Simulation summary

r²SCAN run on SrLaNi4P4 [Cmmm] finished: calculated E_gap = 0.00 eV
HSE06+D3 run on monoclinic KGeF3 [P21/m] finished: calculated E_gap = 4.84 eV
DD-r2SCANH with spin-orbit coupling run on tetragonal TeCl4 (tellurium tetrachloride) [P41212] finished: calculated E_gap = 3.26 eV
HSE run on K2In2Al3F13 [C2/m] finished: calculated E_gap = 2.26 eV
r²SCAN run on π-samarium borate [C2/c] (remark: 4f levels left out) finished: calculated E_gap = 5.64 eV
DD-r2SCANH with spin-orbit coupling run on tetragonal Ac2SrO4 [I-42d] finished: calculated E_gap = 6.24 eV
r²SCAN run on trigonal ReAuO4 [P3121] finished: calculated E_gap = 2.78 eV
r²SCAN run on BeAs [Cmcm] finished: calculated E_gap = 0.46 eV